| Compound | Space group | Theory | Absorption of a small sphere in water (400 to 700 nm) [μm²/μm³] | Absorption of a small sphere in water (700 to 1350 nm) [μm²/μm³] |
|---|---|---|---|---|
| CaCuGe3 | C2/m | DFT (r2SCAN) | 15 | 4.5 |
| Se3SiTe3Y8 | R-3m, no. 166 | r²SCAN+rVV10 | 25 | 12 |